First-principles data

Crystal; Space group; System; Functional; Remark; Result
tetragonal Y2NiCuC; P4/mmm; -; DFT (LDA); -; density of electronic states g(E) within roughly 0.2 eV on either side of the Fermi level 0.599 states/eV per atom
SnSTe; P63mc; -1% uniaxial strain along [1-100]; r2SCAN+D3(BJ); -; "density of electronic states g(E) within roughly 0.2 eV on either side of the Fermi level 0.203 states/eV per atom; strain-induced change in total energy 0.501 meV per atom; uniaxial stress σ (positive in tension) -0.532 GPa"
monoclinic TeBr3; Cm; under 0.5 GPa; r2SCAN+D3(BJ); -; atomic volume 33.1 Å^3/atom
rhombohedral HfSn2S6; R-3; under 2 GPa; optB88-vdW; doubtful: the gap is so narrow that the bands may be crossed or inverted; calculated direct band gap 0.511 eV
tetragonal Hf2MoAu; P4/mmm; -; DFT-PBEsol; -; "elastic stiffness c13 126.7 GPa; elastic stiffness c33 211.9 GPa; elastic stiffness c44 59.66 GPa; Poisson's ratio (Hill) 0.349; aggregate compressional wave velocity VP 4.025 km/s; transverse elastic wave velocity in the polycrystal 1.939 km/s"
tetragonal PbS2; I4/mcm; -; RPA@r2SCAN; -; formation energy -0.50 eV atom⁻¹
SrMg2Zr2O7; Imm2; -; DFT-r2SCAN; -; calculated direct band gap 4.343 eV
hexagonal ScCu5; P6/mmm; -; DFT-HSE06; -; calculated band-gap energy 0.00 eV